Computed values

CrAuTe2(11-20) surface (R-3m), 3.9 Å slab by PET-OMat-S (machine-learned potential) → surface energy 0.32 J/m2
AgMo6(0 1 0) surface (Fmmm), 6.6 Å slab by BEEF-vdW (remark: doubtful: it includes the strain energy of another functional's geometry) → surface energy 2.49 J/m2